When an In atom (bonded to 5 O; to 6 O without the defect; 2.14 Å from the defect) at an O vacancy (charge 0; the missing O was bonded to 1 In, 2 Ga and 1 Zn; nearest metals Ga at 1.6 Å, In at 2.1 Å, Ga at 2.2 Å, Zn at 2.5 Å and Ga at 2.9 Å) in amorphous InGaZnO₄ with a low mass density of 4.75 g cm⁻³ is calculated with r²SCAN (remark: not checked against measurements; a learned potential made the glass; with the core hole its sign may differ), the initial-state In 1s core-level shift (CLS) from the mean In binding energy in the defect-free film is 0.09 eV and the initial-state In 1s core-level binding energy shift relative to the same atom in the defect-free structure is 0.36 eV.